Calculated properties

Mn2FeNi (Pmm2), at 4 GPa
functional: r2SCAN+rVV10
V/N: 10.0 Å³ per atom

ScInS3 (P21/m), uniaxial strain ∥ [010]: +0.75%
functional: HSE06+D3
remark: without LO-TO splitting
highest-frequency Γ mode without LO–TO splitting: 385 cm^-1

Cu3Au-type Ni3Sn, (001)-plane biaxial strain: +1.5%
functional: DFT (PBEsol)
remark: without LO-TO splitting
highest-frequency Γ mode without LO–TO splitting: 260 cm^-1

ZnGaAsS (R3m), +0.75% biaxial strain in the (0001) plane
functional: r2SCAN meta-GGA
V/N: 21.5 Å³ per atom